Simulation summary

Q: What does hybrid DFT (HSE06) give for neutral antisite Ta on the Zr sublattice (Ta_Zr) (site 3 of 3) in monoclinic Zr3TaWC5 (Cm, #8) (30-atom cell, from the pure elements) (remark: doubtful: it includes the strain energy of another functional's geometry)?
A: The defect formation enthalpy ΔH_f is 0.5 eV.

Task: estimate the DFT-LDA result for the (110) surface of orthorhombic W2Pt3Pd (Pmm2, #25) (9.0 Å film) (remark: doubtful: it includes the strain energy of another functional's geometry).
Answer: specific surface energy 2.5 J/m²

Task: estimate the DFT-LDA result for a neutral B interstitial in Ru2CuAl3 (P4/nmm) (24-atom cell, from the pure elements) (remark: doubtful: it includes the strain energy of another functional's geometry).
Answer: defect formation enthalpy ΔH_f 2.7 eV

Q: What does rev-vdW-DF2 give for rock-salt titanium carbide (Fm-3m, #225)?
A: The electronic DOS in a window of about ±0.4 eV centered on the Fermi energy is 0.162 states/eV per atom.